When a Zn atom (with a share of the trapped electrons; neighbours O at 1.96, 2.01 and 2.12 Å; nearest metal Ga at 2.35 Å; 2.63 Å from the defect) at interstitial H (charge -1; as a hydroxyl; nearest metals Zn at 2.3 Å, Zn at 2.5 Å, Ga at 2.6 Å, Zn at 2.6 Å and Ga at 2.7 Å) in amorphous InGaZnO4 is calculated with HSE06 ΔSCF on r2SCAN geometries (remark: not checked against measurements; a learned potential made the glass; metals trap two of the electrons, and in HSE06 such forms are almost never as stable as charge +1; without the cell's charged background, about 0.2 eV higher per unit of positive charge), the Zn 2p core-level binding energy shift relative to the Zn average in the defect-free film is -0.20 eV.